* PdPTe (No. 8), neutral H_i, 24-atom cell: PBEsol density of states within about 0.4 eV of the Fermi level 0.390 states/eV per atom
* Ge3Si3C2 (P3m1), neutral C vacancy (next to 1 Ge and 3 Si), 32-atom cell: PBEsol mean outward shift of the defect site's first shell of neighbours -0.273 Å, largest shift of a host atom 1.464 Å
* titanium arsenide(11-20) surface (No. 194), 3.6 Å film: PET-OMat-S (machine-learned potential) surface energy 0.89 J/m²
* half-Heusler TiPtGe(110) surface (No. 216), 8.4 Å film: PBE ionization potential 4.18 eV